First-principles data

At the vdW-DF2 level, the (100) facet of Sc₂Ti₂Ge₂N [I4/mmm] (10.0 Å thick film) shows a work function of 4.01 eV.